intermediate in the aqueous cleavage of the Si-O bond of Si(OH)F2-OH by HO2⁻ (keeping its O-O bond), 3 further explicit waters, etchant at 1 mol/L, associative path; at this point: adduct by B3LYP-D4/C-PCM => silicon–oxygen separation along the bond to the leaving group 1.672 Å
the second intermediate in the aqueous cleavage of the Si-O bond of SiF3-OHf(OH)3 (a cluster model of a silicate of Hf) by H3PO4, 3 further explicit waters, etchant at 1 mol/L, associative path; at this point: adduct by B3LYP-D4/C-PCM => silicon–oxygen separation along the bond to the leaving group 1.786 Å
third transition state in the aqueous cleavage of the Si-O bond of Si(CH2OH)(OH)2-OSiH3 (a cluster model of a low-k film or a silane's monolayer) by H3PO4, 3 further explicit waters, etchant at 1 mol/L, associative path; at this point: Si-O breaks by B3LYP-D4/C-PCM => silicon–oxygen separation along the bond to the leaving group 2.285 Å, magnitude of the imaginary vibrational frequency 67 cm^-1
second transition state in the aqueous cleavage of the Si-O bond of Si(OH)2-O in the ring Si(OH)2O(SiH2O)4 (a cluster model of SiO2) by water (helped by NH3), 3 further explicit waters, etchant at 1 mol/L, associative path; at this point: Si-O breaks by B3LYP-D4/C-PCM => silicon–oxygen separation along the bond to the leaving group 2.269 Å, magnitude of the imaginary vibrational frequency 202 cm^-1
second transition state in the aqueous cleavage of the Si-O bond of Si(CH2SiH3)(OH)2-OSiH3 (a cluster model of a low-k film or a silane's monolayer) by water (helped by H3PO4), 3 further explicit waters, etchant at 1 mol/L, associative path; at this point: Si-O breaks and H transfer by B3LYP-D4/C-PCM => silicon–oxygen separation along the bond to the leaving group 1.977 Å, magnitude of the imaginary vibrational frequency 641 cm^-1
intermediate along the hydrolytic pathway breaking the Si-O bond of SiH2(GeH3)-OH (cluster model for SiGe) by water, aided by H3PO4, in aqueous medium, 3 further explicit waters, etchant at 1 mol/L, associative path; at this point: adduct by B3LYP-D4/C-PCM => silicon–oxygen separation along the bond to the leaving group 1.844 Å
second transition state (TS2) in the mechanism by which HF cleaves the Si–O bond of Si(OH)2F-OSi(OH)3 (a cluster representing SiO2) in water, 2 further explicit waters, etchant at 1 mol/L, associative path; at this point: H transfer by B3LYP-D4/C-PCM => silicon–oxygen separation along the bond to the leaving group 1.838 Å, magnitude of the imaginary vibrational frequency 536 cm^-1
gas-phase protolysis SiH(CH3)3 + CH3C(O)OH → SiH(CH3)2(OC(CH3)(O)) + CH4 by ωB97X-D3(BJ) => r(Si–O) for the bond formed in the first product 1.70 Å, Si–O Mayer bond order in the first product (new bond) 1.01, Si Hirshfeld charge (first product) 0.43 e, H-C bond length in the second product (bond formed by the reaction) 1.10 Å, Mayer bond order of the second product's new hydrogen–carbon bond 1.00
aqueous-phase intermediate in acid hydrolysis of the Si-O bond of cluster Si(OH)3-OSi(OSiH3)3 (SiO2 model) with H3O⁺, 3 further explicit waters, etchant at 1 mol/L, associative path; at this point: adduct by B3LYP-D4/C-PCM => silicon–oxygen separation along the bond to the leaving group 1.914 Å
first transition state (TS1) along the pathway by which H3PO4 breaks the Si–O bond of Si(OH)2F-OSiH3 (a cluster representing SiO2) in water, 4 further explicit waters, etchant at 1 mol/L, associative path; at this point: Si-O forms by B3LYP-D4/C-PCM => silicon–oxygen separation along the bond to the leaving group 1.617 Å, magnitude of the imaginary vibrational frequency 146 cm^-1, length of the partially formed Si-O bond 2.251 Å, entering group–reaction centre–leaving group angle 83 deg
first transition state for wet HF cleavage of the Si-O bond in Si(CH3)F2-OSiH3, a low-k organosilicate cluster model, in water, 3 further explicit waters, etchant at 1 mol/L, associative path; at this point: Si-F forms and 2 H transfers by B3LYP-D4/C-PCM => silicon–oxygen separation along the bond to the leaving group 1.643 Å, magnitude of the imaginary vibrational frequency 215 cm^-1, length of the partially formed Si-F bond 2.218 Å, entering group–reaction centre–leaving group angle 82 deg
the intermediate in the aqueous cleavage of the Si-O bond of Si(OH)F2-OSiH3 (a cluster model of SiO2) by OH⁻, 2 further explicit waters, etchant at 1 mol/L, associative path; at this point: adduct by B3LYP-D4/C-PCM => silicon–oxygen separation along the bond to the leaving group 1.669 Å